Simulation summary

| compound | case | theory | remark | result |
|---|---|---|---|---|
| α-quartz SiO2(0001) with a geminal silanol density of 9.7 nm⁻² | etch step (*O)2Si(OH)2 + H2O(g) → (*O)Si(OH)3 + *OH (H2O breaking the Si-O back bond, with a neighbouring group of the surface as the proton's relay), lateral cell size: 1.44 nm² | transition-state theory on HSE06-D3(BJ)//r2SCAN+rVV10 with a ωB97M-V cluster correction | r2SCAN+rVV10 missed its lab check on barriers; a higher saddle may lie on the way | log base 10 of the number of barrier crossings per second per open site from the gas at 25 °C and 1 Torr -25.6; log base 10 of the number of barrier crossings per second per open site from the gas at 250 °C and 1 Torr -14.1; log base 10 of the number of barrier crossings per second per open site from the gas at 600 °C and 1 Torr -7.9; common logarithm of the rate coefficient in s⁻¹ for crossing the barrier from the adsorbed state at 25 °C -22.6; common logarithm of the rate coefficient in s⁻¹ for crossing the barrier from the adsorbed state at 250 °C -8.0; common logarithm of the rate coefficient in s⁻¹ for crossing the barrier from the adsorbed state at 600 °C -0.3 |
| Si(111) with a monolayer of H (one on each outermost Si atom) | etch step (*Si)SiH2F + H2O(g) → *SiH + SiH2F(OH)(g) (H2O breaking the last Si-Si back bond), lateral cell size: 1.15 nm² | transition-state theory on HSE06-D3(BJ)//r2SCAN+rVV10 with a CCSD(T) cluster correction | r2SCAN+rVV10 missed its lab check on barriers | log base 10 of the number of barrier crossings per second per open site from the gas at 25 °C and 1 Torr -17.8; log base 10 of the number of barrier crossings per second per open site from the gas at 250 °C and 1 Torr -9.3; log base 10 of the number of barrier crossings per second per open site from the gas at 600 °C and 1 Torr -4.6; common logarithm of the rate coefficient in s⁻¹ for crossing the barrier from the adsorbed state at 25 °C -11.0 |
| clean Si0.5Ge0.5(001)-2×1, strained to the lattice of Si (−2.0%) | reaction SiH4(g) → SiH3* + H* (dissociative adsorption; SiH3 goes to the Si atom and H to the Ge atom) at the two atoms of one dimer (bare Si and bare Ge), 2.36 nm² cell | transition-state theory on HSE06-D3(BJ)//r2SCAN+rVV10 | r2SCAN+rVV10 missed its lab check on barriers; one random arrangement of the alloy | decadic logarithm of the rate per available site in 1/s, from the gas phase over the barrier, at 1 Torr and 400 °C 1.9; decadic logarithm of the rate per available site in 1/s, from the gas phase over the barrier, at 1 Torr and 600 °C 2.3; decadic logarithm of the rate per available site in 1/s, from the gas phase over the barrier, at 1 Torr and 800 °C 2.5; decadic logarithm of the rate per available site in 1/s, from the gas phase over the barrier, at 1 Torr and 1000 °C 2.7; log10 of the rate coefficient in s⁻¹ for crossing the barrier out of the adsorbed state at 400 °C 8.0; log10 of the rate coefficient in s⁻¹ for crossing the barrier out of the adsorbed state at 600 °C 8.9 |